Calculated properties

formula	system	theory	remark	desorption energy of the gas-phase product [eV]
β-Si3N4(0001) with 6.0 × 10¹⁴ OH/cm² and 6.0 × 10¹⁴ NH/cm²	etch step (*N)2(*NH)Si(OH) + HF(g) + HF(g) → (*N)(*NH)SiF(OH) + *NH + HF(g) (HF breaking the Si-N back bond (to *N), with a second HF as the proton's relay), computational cell spanning 1.50 nm² in the surface plane	HSE06-D3(BJ)//r2SCAN+rVV10 with a CCSD(T) cluster correction	not checked against measurements; a better way to the gas may need less; the surface is metastable, as it has a lower form	0.49